First-principles data

DFT (r2SCAN) run on Cr2C (P-31m) finished: shear modulus = 123 GPa, Young's modulus = 294 GPa
r2SCAN+rVV10, from the optical spectrum run on BaPt2Sb2 (C2/m) finished: plasma energy of the free electrons = 4.11 eV
DFT (r2SCAN) run on tetragonal Fe3B (I-4) finished: largest atomic moment = 2.65 μB, magnetisation = 2.15 T, size of the spin polarisation at Fermi level = 33 %, lead of parallel spins over the best other order = 127 meV per magnetic atom [observed: saturation magnetisation = 1.62 T (tetragonal, 298 K)]
DFT (r2SCAN) run on CuCrSe2 (R3m) finished: shear modulus = 37 GPa, Young's modulus = 96 GPa
r2SCAN+rVV10 run on CaTe3O8 (C2/c) finished: net magnetic moment = 0.00 μB per atom
DFT (r2SCAN) run on LiNbF6 (R-3) finished: shear modulus = 19 GPa, Young's modulus = 37 GPa
DFT (r2SCAN) run on PbMg2O4 (Fd-3m) finished: volume = 11.9 Å³ per atom
r2SCAN+rVV10 run on Ag2Sn2Te3 (P21/c) finished: bulk modulus = 35 GPa
an independent-particle absorption spectrum (r2SCAN+D4, shifted to HSE06's gap) run on SiAs2 (Pnma) finished: computed height of the onset of absorption above the band gap = 0.17 eV, birefringence at 589 nm = 0.315, refractive index at 589 nm = 3.62
DFT (r2SCAN) run on MnPd2 (Pnma) finished: bulk modulus = 154 GPa
r2SCAN+rVV10 run on Mg2HgS3 (Fdd2) finished: density = 4.08 g/cm³, energy above competing phases = 56 meV/atom, cohesive energy = 3.42 eV/atom
r2SCAN0 run on Mg3ZnTe4 (P-43m) finished: computed band gap = 3.76 eV